Al4PN2Sb (P-4m2) was studied in r2SCAN-L, where its volume equals 16.0 Å³/atom.

Within r2SCAN, Ti2IrNiCu2Al2 (P-4m2, tetragonal) is found to have a volume of 13.4 Å³/atom.

ZrTi2Se6 (R-3, rhombohedral) (+3% biaxial strain parallel to (0001)) was studied in HSE06+D3(BJ), where its volume equals 22.5 Å³/atom.

MoP2 (C2/m, monoclinic) was studied in HISS, where its volume equals 14.1 Å³/atom.

VMoPt4 (Pmmm, orthorhombic) was studied in r2SCAN, where its volume equals 14.8 Å³/atom.

ordered AlP0.25Sb0.75 (P3m1, trigonal) was studied in r2SCAN, where its volume equals 27.1 Å³/atom.

Ti2PdCu (P4/mmm, tetragonal) was studied in HSE06, where its volume equals 15.0 Å³/atom.

BaRh2Sb (R-3m, rhombohedral) was studied in HSE06, where its volume equals 24.4 Å³/atom.

Within OFR2, YPdIn (P-62m, hexagonal) is found to have a volume of 21.2 Å³/atom.

Within optB88-vdW, LaYPt2 (Amm2) (+1.6% biaxial strain in the (001) plane) is found to have a volume of 24.5 Å³/atom.

In3Ga2P3Bi2 (R3m, rhombohedral) was studied in PBEsol, where its volume equals 27.0 Å³/atom.

Within LDA, RhIn2 (I4/mcm) is found to have a volume of 19.0 Å³/atom.

BaCa2SrNb2O9 (P-3m1) was studied in PBEsol, where its volume equals 15.5 Å³/atom.

Within PET-MAD-S 1.6 (machine-learned potential), ZnCdSSe (Pmc21, orthorhombic) is found to have a volume of 23.9 Å³/atom.

In2Al3P4Sb (R3m, rhombohedral) (-1% biaxial strain parallel to (11-20)) was studied in r2SCAN+D3(BJ), where its volume equals 23.6 Å³/atom.

Within SOGGA, Li2RuGa3 (R-3m, rhombohedral) is found to have a volume of 15.8 Å³/atom.